DFT results

r2SCAN gives Cs<sub>2</sub>NaLaAs<sub>2</sub> (P-4m2) a net magnetic moment μ of 0.00 μB per atom.

PBE gives scandium oxysulfide (P6<sub>3</sub>/mmc) a modulus of elasticity in shear of 67 GPa and a Young's modulus E of 174 GPa.

r2SCAN+U predicts that Tl<sub>2</sub>V<sub>2</sub>Cl<sub>5</sub>F (P4/mmm) has a B<sub>0</sub> of 43 GPa.

r2SCAN gives RuI<sub>2</sub>F<sub>2</sub> (Cmmm) a formation energy per atom of -1.07 eV per atom.

HSE06 predicts that TlSn<sub>2</sub>IrS<sub>6</sub> (R-3) has a calculated minimum vertical gap between the valence and conduction bands of 2.55 eV.

HSE06 gives Ba2CaTeO6 (Fm-3m) a calculated minimum vertical gap between the valence and conduction bands of 5.22 eV.

r2SCAN predicts that Cs<sub>3</sub>TaSnSb<sub>4</sub> (P2<sub>1</sub>) has a net magnetic moment μ of 0.00 μB per atom.

PBE gives RbZn<sub>4</sub>As<sub>3</sub> (P4/mmm) a formation energy per atom of -0.30 eV per atom.

AFQMC on cohesion (against r2SCAN) gives KAg<sub>2</sub>AsO<sub>4</sub> (I-42m) a cohesive energy correction ΔE<sub>coh</sub> from AFQMC of 0.03 eV per atom.

r2SCAN gives BaPdSbF (P4/nmm) a net magnetic moment μ of 0.00 μB per atom.

r2SCAN predicts that lithium metatitanate (Fddd) has a net magnetic moment μ of 0.00 μB per atom.

r2SCAN predicts that spinel Lu<sub>2</sub>MnSe<sub>4</sub> has a net magnetic moment μ of 0.00 μB per atom.

HSE06 gives SiPN<sub>3</sub> (Cc) a calculated minimum vertical gap between the valence and conduction bands of 5.85 eV, a mass density of 3.00 g cm⁻³ and an energy relative to the most stable decomposition products of 13 meV per atom.

r2SCAN predicts that Y<sub>2</sub>NiPbP (P6<sub>3</sub>/mmc) has a net magnetic moment μ of 0.00 μB per atom.

r2SCAN predicts that Li<sub>3</sub>FeO<sub>4</sub> (Cmmm) has a formation energy per atom of -1.81 eV per atom.

r2SCAN gives MgFe<sub>2</sub>As<sub>2</sub> (P-4m2) a largest site-resolved magnetic moment of 2.97 Bohr magnetons, a J<sub>s</sub> of 0.00 T and an E(lowest non-FM order) − E(FM) of -232 meV per magnetic atom.

r2SCAN gives Ta<sub>2</sub>Rh<sub>6</sub>B (Fm-3m) a volume of 13.7 Å³ per atom.

PBE gives Sc<sub>3</sub>Ti<sub>3</sub>Al<sub>2</sub>Ge<sub>2</sub> (P2<sub>1</sub>/m) a mass density of 4.32 g cm⁻³, an energy relative to the most stable decomposition products of 44 meV per atom, a cohesive energy of 4.82 eV per atom and a D(E<sub>F</sub>) of 0.86 per eV per atom.

HSE06+D3 gives CuSbSCl<sub>2</sub> (Cmc2<sub>1</sub>) a volume of 20.9 Å³ per atom.

r2SCAN+U gives Mn<sub>2</sub>FeCl<sub>6</sub> (P-31m) a mass density of 2.93 g cm⁻³ and an energy relative to the most stable decomposition products of 2 meV per atom.

r2SCAN gives HfV<sub>2</sub>N<sub>3</sub> (P2/c) a formation energy per atom of -1.46 eV per atom.

r2SCAN+rVV10 gives K<sub>4</sub>SBr<sub>2</sub> (R-3m) a net magnetic moment μ of 0.00 μB per atom.

r2SCAN gives ThAl<sub>3</sub> (I4/mmm) a volume of 22.1 Å³ per atom.

G0W0@r2SCAN, before the exciton predicts that La<sub>2</sub>NbSiN<sub>5</sub> (Cc) has a calculated E<sub>g</sub> (G0W0, no excitonic correction) of 1.52 eV.

PBE gives Fe<sub>3</sub>CoPt<sub>2</sub> (P-3m1) a volume of 13.5 Å³ per atom.

r2SCANh gives zinc-blende ZnO a calculated minimum vertical gap between the valence and conduction bands of 2.03 eV, a mass density of 5.76 g cm⁻³ and an energy relative to the most stable decomposition products of 10 meV per atom. Experiment gives it a band gap of 3.27 eV (zinc blende). Experiment gives ZnO (P63mc) a density of 5.66 g/cm³ (300 K).

PBE gives MnZn<sub>3</sub> (P4/mmm) a formation energy per atom of -0.02 eV per atom.

HSE06 predicts that CaZn2As2 (P-3m1) has a formation energy per atom of -0.78 eV per atom.

the free ion's multiplets gives Eu<sub>2</sub>PdTl (P4/mmm) a 300 K effective moment of the f-block ion in the free-ion limit of 7.9 Bohr magnetons.

r2SCAN+rVV10 predicts that zinc selenite (R-3) has a formation energy per atom of -1.19 eV per atom. As measured, ZnSeO3 (phase not stated) has a formation enthalpy of -155.9 kcal/mol (298 K).

r2SCAN gives HfTiAl (P63/mmc) a volume of 18.1 Å³ per atom.

r2SCAN+rVV10 gives K<sub>2</sub>Ti(BO<sub>3</sub>)<sub>2</sub> (R-3m) a net magnetic moment μ of 0.00 μB per atom.